Calculated properties

At the HSEsol level, tetragonal Ni2 Ru1 W1 (space group P4/mmm) shows a density of states within about 0.4 eV of the Fermi energy of 0.497 states/eV per atom, a Hill shear modulus of 146.8 GPa, an isotropic Young's modulus in the Voigt–Reuss–Hill (VRH) scheme of 381.2 GPa, a c11 of 463.1 GPa, a c12 of 286.9 GPa and a c13 of 227.2 GPa.

At the HSE06 level, tetragonal Mg2 Pd9 Ti1 (space group P4/mmm) shows a density of states within about 0.4 eV of the Fermi energy of 0.605 states/eV per atom.

At the HSE12s level, triclinic Ge1 Ni4 Si11 Zr12 (space group P1) shows a density of states within about 0.4 eV of the Fermi energy of 0.371 states/eV per atom.

At the HSE06 level, a neutral Cu vacancy (site 3 of 3) in TiCu3O4 (space group P2/m) (32-atom cell, from the pure elements) (remark: doubtful: it includes the strain energy of another functional's geometry) shows a ΔEf of 2.63 eV.

At the rev-vdW-DF2 level, the (1 1 0) face of orthorhombic Ge1 Ni2 Si1 Ta2 (space group Pmc2_1) (film thickness 9.8 Å) shows a density of states within about 0.2 eV of the Fermi energy of 0.833 states/eV per atom.

According to PBEsol, Pt(Ge) in cubic Co2 Ge1 Mn1 (space group Fm-3m) (1 out of 8) has a ΔE_sub of 1.25 eV.

At the r2SCAN0 level, Hg(B) in cubic BN (boron nitride) (space group F-43m) (1 out of 27) shows a calculated widest DOS gap near the Fermi level EF of 4.165 eV, a calculated highest occupied to lowest unoccupied eigenvalue gap of 0.000 eV, a cell spin magnetic moment of 1 μ_B and a max. atomic spin moment ms of 0.149 μ_B. In the lab, undoped BN (cubic (zincblende), F-43m) shows a band gap of 6.0 eV (indirect).

At the PET-MAD-S 1.6 (machine-learned potential) level, neutral V(As) in hexagonal As1 Hf1 Sb1 Zr1 (space group P-6m2) (relative to the pure elements, supercell of 32 atoms) shows a ΔEf of 4.20 eV.

At the HSE06 level, P(Ga) in chalcopyrite copper gallium sulfide (1 out of 8) (remark: doubtful: it includes the strain energy of another functional's geometry) shows a ΔE_sub of 3.59 eV.

According to r2SCAN, BaCoTe2O8 (space group C2/m) has a cell volume per atom of 16.2 Å^3/atom.

According to r2SCAN, Zn(Si) (10-fold site) in tetragonal Si4 W3 (space group I4/mmm) (12.5% Zn doping) has a unit-cell edge length a of 3.190 Å, a unit-cell edge length c of 19.08 Å, a mean dopant–neighbour distance over the 10 closest atoms of 2.641 Å and a relative change in mean atomic volume of 0.935 %.

According to r2SCAN, the (11-20) face of rhombohedral Cl6 La1 Na3 (space group R-3) (film thickness 14.0 Å) has a surface energy γ of 0.31 J/m^2.

According to r2SCAN, neutral V(Fe) in monoclinic C1 Fe2 Si2 Y2 (space group C2/m) (relative to the pure elements, supercell of 28 atoms) has a ΔEf of 2.58 eV.

According to r2SCAN+D3(BJ)-ATM, As substituting for Sn in a sheet of Ac2SnAt2 (1 in 7) (remark: doubtful: the moment doesn't fit the electron count, so bands are partly filled on this k-mesh) has a cell spin magnetic moment of 0.500 μ_B and a max. atomic spin moment ms of 0.014 μ_B.

At the r2SCAN level, monoclinic Ag1 Au3 K4 S8 Zr2 (space group C2) shows an electron effective mass of 0.35 m_0.

At the HSE06 level, the (1 1 0) face of cubic Ni1 Pd1 Sn1 Zr1 (space group F-43m) (film thickness 9.1 Å) shows a WF of 4.04 eV.

According to r2SCAN, the (0 1 0) face of monoclinic NiWO4 (nickel tungstate) (space group P2_1/c) (film thickness 4.7 Å) has a valence band maximum below the vacuum level of 7.98 eV.

According to PBEsol, O(F) in rhombohedral Ag8 F6 S1 (space group R-3) (1 out of 12) has a calculated highest occupied to lowest unoccupied eigenvalue gap of 0.000 eV.

According to PET-MAD-S 1.6 (machine-learned potential), Ca2Sc2AlSe6 (space group C2/m) has an aggregate shear-wave velocity VS of 2.931 km/s and a Debye temperature ΘD from the average sound velocity of 333.4 K.

According to SevenNet-l3i5 (machine-learned potential), N substituting for O in La2BiO2 (space group I4/mmm) (1 in 10) has a ΔE_sub of 3.76 eV.

According to r2SCAN-L, a neutral B vacancy in Ca3Ir2B (space group C2/c) (24-atom cell, from the pure elements) (remark: doubtful: it includes the strain energy of another functional's geometry) has a ΔEf of 1.26 eV.

According to HSEsol+SOC, the (101) surface of Ti4IrRh (space group P4/mmm) (8.7 Å film) has a density of states within about 0.2 eV of the Fermi energy of 0.602 states/eV per atom.

According to PBEsol, hexagonal Cu2 Mg3 Pd1 Y3 (space group P-62m) has a density of states within about 0.2 eV of the Fermi energy of 0.993 states/eV per atom, a Hill shear modulus of 18.98 GPa, an isotropic Young's modulus in the Voigt–Reuss–Hill (VRH) scheme of 52.09 GPa, a c11 of 89.32 GPa, a c12 of 53.34 GPa and a c13 of 62.12 GPa.

At the rVV10 level, Zn4Te3Se (space group I4mm) shows an E_form of -0.33 eV per atom.

According to HSE06, the (1 1 0) face of tetragonal Al5 Co4 Nb1 (space group P4/mmm) (film thickness 8.0 Å) (remark: doubtful: it includes the strain energy of another functional's geometry) has a surface energy γ of 2.39 J/m^2.

According to WC, Ni(Pt) in orthorhombic Au1 La2 Pt1 Zn4 (space group Amm2) (1 out of 4) has a density of states within about 0.4 eV of the Fermi energy of 0.565 states/eV per atom.

According to MACE-MPA-0 (machine-learned potential), Be2Hf (space group P6/mmm) has an E_form of -0.18 eV per atom.

At the LDA level, a 2D slab of rhombohedral MnS2 (manganese disulfide) (space group R-3m) (1L) shows an energy of cleavage of 0.12 J/m^2.

At the r2SCAN level, Hf(Lu) in tetragonal Lu1 Pt2 Si2 (space group P4/nmm) (1 out of 8) shows a unit-cell edge length a of 4.088 Å, a unit-cell edge length c of 9.963 Å, a mean dopant–neighbour distance over the 16 closest atoms of 3.157 Å and a relative change in mean atomic volume of -0.569 %.

At the LDA level, MgAu2Sn (space group P4/mmm) shows a density of states within about 0.4 eV of the Fermi energy of 0.334 states/eV per atom.

According to r2SCAN, a sheet of NbAsSe5 (space group P21/m) (1 layer) has a WF of 4.78 eV.

According to r2SCAN+D3(BJ)-ATM+SOC, the (0 1 0) face of orthorhombic Ge1 Mo1 Pt2 Si2 (space group Pmc2_1) (film thickness 9.3 Å) (remark: doubtful: it includes the strain energy of another functional's geometry) has a surface energy γ of 2.80 J/m^2.